Simulation summary

1. bare TiN(100), reaction [CH3O3S]* + MoCl5 → Cl* + [CH3O3S]MoCl4* at a full inhibitor layer of methanesulfonic acid (bound by MeSO3H → CH3SO3* + ½ H2; 5.6 per nm²), less one molecule per cell,, 1.78 nm² cell: r2SCAN+rVV10 (remark: not checked against measurements; from a constrained structure, not a true saddle; the adsorbed precursor is ionized, so this holds only at about one per cell) activation barrier (from the adsorbed state) 4.13 eV
2. clean (110) facet of W, reaction C8H17S* + H2O → OctSH + OH* at a full inhibitor layer of 1-octanethiol (bound by OctSH → C8H17S* + ½ H2; 6.1 per nm²), 1.48 nm² periodic slab model: rev-vdW-DF2//r2SCAN+rVV10 (remark: r2SCAN+rVV10 missed its lab check on layers' densities and losses; a higher saddle may lie on the way) transition-state energy (relative to the separated reactants) 1.17 eV
3. a-HfO2 with a surface OH coverage of 6.7 per nm², reaction [C6H5N]H* + Y(MeCp)3 → [C6H5N]Y(MeCp)2* + MeCpH (Y(MeCp)3 = tris(methylcyclopentadienyl)yttrium) at a full inhibitor layer of aniline (bound by aniline + OH* → C6H6N* + H2O; 4.2 per nm²), at a gas pressure of 10 Pa, in a 1.19 nm² simulation cell: transition-state theory on optB88-vdW//r2SCAN+rVV10 (remark: not checked against measurements; from a constrained structure, not a true saddle; one patch of a glass that a learned potential made; with estimated vibrations) log10 of the rate constant of the reaction from the adsorbed state in s⁻¹ (250 °C) -23.4
4. clean (111) facet of Cu, tricarbonyl(trimethylenemethane)ruthenium adsorbed on a full inhibitor layer of butyl(dimethylamino)dimethylsilane (bound by SiMe2(nBu)(NMe2) → SiC8H20N* + ½ H2; 1.3 per nm²), less one molecule per cell,, 1.48 nm² periodic slab model: transition-state theory on optB88-vdW//r2SCAN+rVV10 (remark: not checked against measurements; with estimated vibrations) Arrhenius activation energy of molecular desorption (250 °C) 0.65 eV, log10 of the rate constant of molecular desorption in s⁻¹ (150 °C) 10.3, log10 of the rate constant of molecular desorption in s⁻¹ (250 °C) 11.8, log10 of the rate constant of molecular desorption in s⁻¹ (350 °C) 12.8